Simulation summary

CaCoCuGe₂ (I-4m2), neutral antisite Ge on the Co sublattice, 25-atom host supercell
functional: DFT (PBEsol)
mean outward relaxation of the nearest neighbours around the defect: 0.194 angstrom
largest displacement of a host atom: 0.197 angstrom

PbNbO3 (Pm-3m), neutral Pb vacancy, 40-atom cell
functional: r2SCAN meta-GGA
mean outward relaxation of the nearest neighbours around the defect: 0.057 angstrom
largest displacement of a host atom: 0.057 angstrom

In₃Ga₄AlP₈ (Pm), neutral vacant P site (site 2 of 8), 32-atom host supercell
functional: r2SCAN meta-GGA
mean outward relaxation of the nearest neighbours around the defect: -0.003 angstrom
largest displacement of a host atom: 0.533 angstrom

Y₂CrMnO₆ (P2₁/c), neutral vacant Y site, 40-atom host supercell
functional: r2SCAN meta-GGA
remark: not the ground state
mean outward relaxation of the nearest neighbours around the defect: 0.171 angstrom
largest displacement of a host atom: 0.262 angstrom

RbZn₄P₃ (R-3m), neutral vacant Zn site (4-fold site), 32-atom host supercell
functional: r2SCAN meta-GGA
mean outward relaxation of the nearest neighbours around the defect: 0.028 angstrom
largest displacement of a host atom: 0.362 angstrom

Zr₄CoCu₃ (Pmm2), neutral antisite Zr on the Co sublattice, 32-atom host supercell
functional: r2SCAN meta-GGA
mean outward relaxation of the nearest neighbours around the defect: 0.192 angstrom
largest displacement of a host atom: 0.294 angstrom

Hf₅Pt₃ (P6₃/mcm), neutral vacant Pt site, 32-atom host supercell
functional: r2SCAN meta-GGA
mean outward relaxation of the nearest neighbours around the defect: 0.007 angstrom
largest displacement of a host atom: 0.185 angstrom

MnFeRh₄Al₂ (P4/mmm), neutral antisite Mn on the Al sublattice (site 2 of 2), 32-atom host supercell
functional: DFT (PBEsol)
mean outward relaxation of the nearest neighbours around the defect: 0.006 angstrom
largest displacement of a host atom: 0.006 angstrom